Calculated properties

Within HSE06, F(i)–F(i) in 4H-SiC [P63mc] (4H, q = -1, S = 1/2, approx. Cs point group) (remark: this charge is never the stable one) is found to have a net spin on all the C atoms of 0.84 electrons, a net spin on all the F atoms of 0.09 electrons and a net spin on all the Si atoms of 0.07 electrons.